Calculations on IrZn16Ge8Si8As31 [P1] with r²SCANh yield a volume of 22 Å³ per atom.
With r²SCAN+rVV10, we obtain for Ni22Ge7S4 [Cm] an energy of formation of -0.3 eV per atom.
With DFT-r2SCAN, we obtain for the (102) surface of Ni2CuSi [P4/mmm] (no spin) a surface energy of 1.6 J/m².
Calculations on NbNi8 [I4/mmm] with DFT-r2SCAN yield a net moment of 0.3 μB per atom.